When Na3Zn2RuO6 (space group C2/m) is calculated with r2SCAN, the hole effective mass along the b axis is 2.1 m₀, the hole effective mass at 2° from the a axis is 3.0 m₀ and the mh* (2° from c*) is 42 m₀.
When β-strontium uranate is calculated with r2SCAN, the hole effective mass along the b axis is 1.8 m₀, the hole effective mass along the c axis is 2.6 m₀ and the hole effective mass along the a axis is 3.7 m₀.
When PbMn(SeO4)2 (space group R32, rhombohedral) is calculated with r2SCAN+U, the valence-band hole effective mass within the ab plane is 4.0 m₀ and the hole effective mass along the c axis is 7.2 m₀.
When C8H10Br2CdN6O2 (space group P-1, triclinic) is calculated with r2SCAN+rVV10, the hole effective mass at 4° from the a axis is 3.9 m₀ and the mh* (5° from b*) is 17 m₀.
We ran r2SCAN+U on Sr2MnGaO5 (space group Ima2) and found that its hole effective mass along the a axis is 1.6 m₀, its hole effective mass along the c axis is 3.4 m₀ and its hole effective mass along the b axis is 3.6 m₀.
We ran r2SCAN+rVV10 on Cs3AcBi2O6 (space group P-3m1) and found that its valence-band hole effective mass within the ab plane is 2.0 m₀ and its hole effective mass along the c axis is 1.6 m₀.
When NaYTe4O10 (space group P4_2/nbc, tetragonal) is calculated with r2SCAN, the valence-band hole effective mass within the ab plane is 9.8 m₀ and the hole effective mass along the c axis is 6.8 m₀.
We ran r2SCAN+U on PbFeNpO6 (space group P-31c) and found that its valence-band hole effective mass within the ab plane is 3.7 m₀ and its hole effective mass along the c axis is 1.5 m₀.
We ran r2SCAN+rVV10 on Hg7InS6Cl5 (space group P-1) and found that its hole effective mass at 5° from the a axis is 1.2 m₀, its hole effective mass at 17° from [1−11] is 13 m₀ and its hole effective mass at 14° from [011] is 18 m₀.
When titanium nitride fluoride (space group P4/nmm, tetragonal) is calculated with r2SCAN, the valence-band hole effective mass within the ab plane is 0.40 m₀ and the hole effective mass along the c axis is 45 m₀.
When Ba3GeO5 (space group P4/ncc, tetragonal) is calculated with r2SCAN, the valence-band hole effective mass within the ab plane is 1.0 m₀.
We ran r2SCAN+rVV10 on Cs2CuCdCl6 (space group I4/mmm, tetragonal) and found that its valence-band hole effective mass within the ab plane is 1.1 m₀ and its hole effective mass along the c axis is 1.0 m₀.
When BaTa2O6 (space group P4/mmm) is calculated with r2SCAN, the valence-band hole effective mass within the ab plane is 2.6 m₀ and the hole effective mass along the c axis is 1.7 m₀.
When CaAl2SiO6 (space group P2/c) is calculated with r2SCAN, the hole effective mass at 25° from [101] is 1.6 m₀ and the hole effective mass at 8° from [10−1] is 33 m₀.
We ran r2SCAN+U on Mn4CrO8 (space group C2/m) and found that its hole effective mass at 2° from the normal to the bc plane is 1.3 m₀, its hole effective mass along the b axis is 1.6 m₀ and its mh* (2° from c) is 2.4 m₀.
We ran r2SCAN on La2Si3O9 (space group P63/m) and found that its valence-band hole effective mass within the ab plane is 8.1 m₀ and its hole effective mass along the c axis is 1.8 m₀.